DFT results

Calculations on HF on the clean (11$\bar{2}$0) surface of 4H-polytype SiC (coverage 0.93 per nm², reacted: split into F (on Si) and H (on C), 1 F-H bond opened) with r2SCAN+rVV10 yield a nonlocal dispersion contribution to the adsorption energy of -0.08 eV.
Calculations on RuCp2 adsorbed on fluorinated rutile SnO2(110), with 4.7 terminal F and 4.7 bridging F per nm² (coverage 0.78 per nm², intact) with r2SCAN+rVV10 (remark: the gap nearly closes, so it's sensitive to the cell and method) yield a nonlocal dispersion contribution to the adsorption energy of -0.48 eV.
Calculations on SiCl$_{2}$ on bare alpha-Al$_{2}$O$_{3}$(0001) (coverage 0.73 per nm², reacted: split into Si (on O) and 2 × Cl (on Al), 2 Si-Cl bonds opened) with r2SCAN+rVV10 yield a nonlocal dispersion contribution to the adsorption energy of -0.31 eV.
Calculations on ClF3 adsorbed on bare Rh(111) (coverage 1.01 per nm², reacted: split into Cl (on Rh) and 3 × F (on Rh), 3 Cl-F bonds opened) with r2SCAN+rVV10 yield a nonlocal dispersion contribution to the adsorption energy of -0.43 eV.
With r2SCAN+rVV10, we obtain for AlHMe2 adsorbed on Ir(111), with a quarter layer of O in fcc hollows (2×2) (coverage 0.98 per nm², reacted: split into AlCH3 (on Ir and O), H (on Ir) and CH3 (on O), 1 Al-H and 1 Al-C bonds opened) a nonlocal dispersion contribution to the adsorption energy of -0.45 eV.
With r2SCAN+rVV10, we obtain for atomic Cl adsorbed on β-Si3N4(0001) with 6.0 Si-H and 6.0 NH per nm² (0.67/nm² coverage) (remark: the gap nearly closes, so it's sensitive to the cell and method) a nonlocal dispersion contribution to the adsorption energy of -0.13 eV, an adsorption ΔZPE of 0.02 eV and a highest harmonic ν̃ of the adsorbate of 120 cm^-1.
Calculations on AlMeCl2 adsorbed on bare Co(0001) (coverage 1.19 per nm², reacted: split into AlCH3 (on Co) and 2 × Cl (on Co), 2 Al-Cl bonds opened) with r2SCAN+rVV10 yield a nonlocal dispersion contribution to the adsorption energy of -0.56 eV.
Calculations on clean anatase TiO$_{2}$(101) with adsorbed SiF$_{2}$ (molecular adsorbate, areal density 0.86 nm⁻²) with r2SCAN+rVV10 (remark: the gap nearly closes, so it's sensitive to the cell and method) yield a nonlocal dispersion contribution to the adsorption energy of -0.24 eV, an adsorption ΔZPE of 0.12 eV and a highest harmonic ν̃ of the adsorbate of 958 cm^-1.